Hf2TiTaN [P4/mmm], neutral Ta-on-Ti antisite, 30-atom cell, from the pure elements
functional: HSE06
remark: doubtful: it includes the strain energy of another functional's geometry
E_form: 0.44 eV

Hf₃Co₂Si₃ [Cmcm, orthorhombic]
functional: PBEsol
volume per atom: 14.8 Å3/atom